DFT results

PBEsol gives the (100) surface of MnP-type NiSi [Pnma] (5.1 Å film) a DOS near EF (about ±0.2 eV) of 0.744 states/eV per atom.

PBEsol predicts that Hg3ZnSe2S2 [Pm] has a highest Γ-point phonon frequency of the simulation cell of 279.8 1/cm.